At the r²SCAN+D3(BJ) level, C$_{16}$H$_{6}$N$_{4}$O$_{4}$ (P2$_{1}$) shows a min. optical phonon freq. at Γ (imag. as negative) of 26.55 1/cm. According to r²SCAN+D3(BJ), HfZr$_{2}$S$_{3}$Te$_{3}$ (Cm) has a shortest Hf nearest-neighbour distance of 2.484 Å and a largest Hf–ligand distance in the first coordination shell of 2.512 Å.